Computed values

Calculations on Sr₃AsN (space group P2₁/m) with r2SCAN + SOC yield a r2SCAN gap with SOC of 0.67 eV.
With r2SCAN, we obtain for Na₂ErWO₈P (space group Ibca) an electron occupation of the 5d subshell per erbium atom of 1.2, a band center ε_5d − E_VBM of occupied Er states of -2.97 eV, an electron occupation of the 5d subshell per tungsten atom of 3.2, a band center ε_5d − E_VBM of occupied W states of -3.18 eV, an electron occupation of the 3p subshell per phosphorus atom of 1.0 and a band center ε_3p − E_VBM of occupied P states of -4.65 eV.